{"formula": "pristine Mo(110)", "case": "band of the antisymmetric Mo-C stretch of C bonded to three Mo and O (mixed with the skeletal bend at C bonded to three Mo and O; one mode per cell) at the reacting site after the step W(CO)6 → W(CO)5* + CO*, 1.1 nm² cell", "xc": "rev-vdW-DF2", "remark": "not checked against measurements; the product may have lower forms", "integrated IR absorption intensity per cell, polarised along the surface normal [km/mol]": 0.1}
{"formula": "a-InGaZnO (In:Ga:Zn = 2:1:3)", "case": "Zn atom (bonded to 4 O; 2.99 Å from the defect) at an O vacancy with two H 3.6 and 3.9 Å away (charge +2; as one H on metal and a hydroxyl; the missing O was bonded to 1 In and 3 Zn; the metals nearest to the vacant site are Zn at 1.7 Å, Zn at 2.2 Å, Zn at 2.2 Å, In at 2.5 Å and Zn at 3.0 Å)", "xc": "LAK on r²SCAN geometries", "remark": "such values missed their lab check; a learned potential made the glass; the sign means little, as η is near 1", "⁶⁷Zn quadrupolar coupling constant C_Q [MHz]": -18.1}
{"formula": "amorphous In-Zn oxide (In:Zn = 1:1)", "case": "O atom (bonded to 2 In and 2 Zn; 2.69 Å from the defect) at an O vacancy (charge 0; the missing O was bonded to 2 In and 2 Zn; nearest metals In at 1.4 Å, Zn at 1.7 Å, In at 2.6 Å, Zn at 2.7 Å and Zn at 3.0 Å)", "xc": "r2SCAN", "remark": "not checked against measurements; a learned potential made the glass; it may ionize in a larger cell; with the core hole its sign may differ", "O 1s BE shift (initial state only) vs. mean O BE of the defect-free film [eV]": 0.47, "initial-state contribution to the O 1s binding energy shift, referenced to the same atom with no defect present [eV]": 0.16}
{"formula": "TaN", "sg": "P-62m", "case": "C migration by the interstitial mechanism, at rest C takes a site of N and pushes that atom out", "xc": "r2SCAN", "remark": "not checked against measurements; the lowest interstitial has a host atom off its site, which may take a high barrier to reach; in the undisturbed crystal it would dissolve less, bind to vacancies much more strongly and perhaps move faster; a lower path may have been missed; reaching this path from the most stable site may cost more", "3D migration energy barrier Em without zero-point correction [eV]": 5.03, "migration energy for three-dimensional diffusion including zero-point energy [eV]": 5.01}
{"formula": "a-In-Zn-O (cation ratio In:Zn = 1:3)", "case": "Zn atom (bonded to 4 O; 2.91 Å from the defect) at interstitial H (charge +1; as a hydroxyl; nearest metals Zn at 2.3 Å, Zn at 2.5 Å, In at 2.6 Å, In at 2.9 Å and Zn at 2.9 Å)", "xc": "HSE06 on r²SCAN geometries", "remark": "such values missed their lab check; a learned potential made the glass; includes a lasting rearrangement of the glass; the sign means little, as η is near 1", "⁶⁷Zn quadrupolar coupling constant C_Q [MHz]": -18.4}
{"formula": "a-InGaZnO (In:Ga:Zn = 2:1:1)", "case": "O atom (neighbours In at 2.12 Å (which has 5 O), In at 2.19 Å (6 O), In at 2.20 Å (6 O), In at 2.24 Å (6 O)), defect-free, quenched sample 8", "xc": "HSE06 ΔSCF on r²SCAN geometries", "remark": "not checked against measurements; a learned potential made the glass", "core-electron binding energy shift ΔCEBE of O 1s from the O mean in the defect-free film [eV]": -0.19}
{"formula": "aluminium arsenide", "sg": "F-43m", "case": "Mn_Al at the Al core of the 90° Shockley partial dislocation, Burgers vector 1/6⟨112⟩, line along ⟨110⟩, glide plane (111), core structure: glide set, with the double-period reconstruction, one defect per 16.1 Å of line", "xc": "HSE06 on r²SCAN geometries", "remark": "the same calculation in r2SCAN missed its lab check in Si; includes the potential of a charged line, which depends on the cell", "defect–dislocation interaction energy, attraction counted as positive, Fermi energy 0.94 eV above the valence band edge [eV]": 1.03, "defect–dislocation interaction energy, attraction counted as positive, Fermi energy 1.68 eV above the valence band edge [eV]": 0.10}
{"formula": "cluster of 6 manganese atoms on hydroxylated monoclinic HfO2(-111) with terminal and bridging OH densities of 2.3 and 2.3 per nm²", "xc": "r²SCAN+rVV10", "remark": "this method missed its lab check; reactions weren't searched for, so a lower one may exist", "energy of the configuration with broken surface bonds relative to the lowest-energy intact one [eV]": -0.85}
{"formula": "grain-boundary Mg in fcc Cu (Σ27 symmetric tilt, (115) plane, [1-10] axis)", "case": "substituting for Cu 1.0 Å from the boundary plane, one solute atom per 1.00 nm²", "xc": "r2SCAN", "remark": "this method missed its lab check", "segregation energy relative to a substitutional site in bulk Cu (negative = favorable segregation) [eV]": -0.27}
{"formula": "reaction HfF4* + Si* → HfF3* + SiF* on Si-terminated HfSi(210) (axes b < c < a)", "xc": "rev-vdW-DF2", "remark": "this method missed its lab check; the saddle is only one stage's, and another may be higher; the barrier may be too low, as DFT didn't follow the whole path; DFT didn't follow the whole path", "activation barrier with respect to the separately adsorbed reactants [eV]": 1.21}
{"formula": "polar Pca2₁ ZrO2 containing Tm on 6.25% of cation sites together with compensating O-site vacancies on 1.56% of O sites", "case": "stress-free, one quasi-random Zr30Tm2O63 cell, uniform polarization reversal with oxygen crossing the cation planes, through Pbcm", "xc": "LDA", "remark": "not checked against measurements", "polarization switching barrier [meV per formula unit]": 135.3, "energy of the switched state referenced to the as-built state, dopants staying on the same sites [meV per formula unit]": 1.9, "Ps = ΔP/2 along the c axis [μC cm⁻²]": 66.6}
{"formula": "hafnium zirconate", "sg": "P-1", "case": "lithium replacing zirconium (Li_Zr), an ordered alloy", "xc": "r2SCAN", "remark": "this charge state isn't settled", "minimum Li–O interatomic distance in charge state +1 [Å]": 1.91, "Δr(Li) from the lattice site, q = +1 [Å]": 0.81, "minimum Li–O interatomic distance in charge state -2 [Å]": 1.93, "Δr(Li) from the lattice site, q = -2 [Å]": 0.24}
{"formula": "Zr(NEtMe)4 adsorbed on bare GaN(10-10)", "case": "coverage 0.55 per nm², intact", "xc": "HSE06-D3//r²SCAN+rVV10", "remark": "not checked against measurements; partly dissociated, with a bond stretched by over 18%", "adsorbate binding energy Eb (more negative = stronger binding) [eV]": -5.01}
{"formula": "4H-carborundum", "case": "interstitial nickel atom (Ni_i), 4H polytype, charge +1, 1 unpaired electron, no free-carrier scattering, averaged over directions", "xc": "r²SCAN + T-matrix and Boltzmann transport", "remark": "this method missed its lab check on dopants that give free carriers; the defect's scattering is probably a little low; leaves out scattering by the defect's spin or reorientation; rough, as it's largely extrapolated to long waves; rough, as its electronic state depends on the k-points", "phonon thermal conductivity at room temperature and a defect density of 1 × 10²¹ cm⁻³ [W/mK]": 60.4}
{"formula": "reaction [Ge(H2O)4]²⁺ + C4H4O6²⁻ ⇌ [Ge(C4H4O6)(H2O)] + 3 H2O in aqueous solution", "case": "ligand, in any protonation state: L-tartrate", "xc": "r²SCAN-D4/SMD//B3LYP-D4 with 12 explicit outer waters", "remark": "the same calculation in ωB97M-V/SMD missed its lab check; the method's mean absolute error on like measurements is 2.9 log units", "binding constant expressed as log10 K at 25 °C": 13.3}
{"formula": "Sn on Ga's site near the interface of amorphous HfO2 on amorphous InGaZnO4", "case": "2.9 Å into the amorphous InGaZnO4 from interface 1, at a site bonded to 4 O", "xc": "TASK", "remark": "one site in one model; shallow levels aren't counted", "stable charge state across the a-InGaZnO4 band gap [e]": 1}